DFT results

F-modified m-ZrO2(001) with 7.5 nm⁻² bridge-bonded F, after 2:1 F-for-O substitution of 0.9 O nm⁻², 1.07 nm² slab cell by r2SCAN+rVV10 (remark: a rebuilt layer, which a real surface needn't reach; from a provisional projection) → mean F-Zr ICOHP (added F bonded to 1 Zr) -6.79 eV, mean F-Zr bond order ICOBI (added F bonded to 1 Zr) 0.87
initially unpassivated ZrN(100) with fluorine adsorbed to an areal density of 4.8 atoms/nm², 0.84 nm² slab cell by r2SCAN+rVV10 (remark: from a provisional projection) → mean F-Zr ICOHP (added F bonded to 1 Zr) -6.73 eV, mean F-Zr bond order ICOBI (added F bonded to 1 Zr) 0.84